Formula & Case & Method & Remark & Result \\
\hline
a-InGaZnO$_4$ cooled at a rate of 3 × 10¹² K/s & O atom (bonded to 1 In, 1 Ga and 1 Zn at 1.81 to 2.09 Å), defect-free, melt-quenched sample 3 & HSE06 on r2SCAN geometries & such values missed their lab check; a learned potential made the glass & nuclear quadrupole coupling constant C_Q of ¹⁷O 5.12 MHz \\
amorphous SiO$_2$ surface bearing 4.1 OH groups per nm² & reaction O-H* + Hf(OiPr)4 → O-Hf(OiPr)3* + iPrOH (Hf(OiPr)4 = tetraisopropoxohafnium), 1.45 nm² supercell, gas pressure 10 Pa & transition-state theory on optB88-vdW//r2SCAN+rVV10 & r2SCAN+rVV10 missed its lab check on sticking probabilities; a lower path may exist; one patch of a glass that a learned potential made; the slab has a lower form & Arrhenius activation energy at 250 °C, relative to the adsorbed state 0.28 eV; log k (base 10, k in s⁻¹) for the surface reaction from the adsorbed state at 250 °C 9.5; log10 of the backward rate constant (s⁻¹) at 250 °C 5.4; log10 of the probability of reaction per gas-surface collision at 250 °C 0.0 \\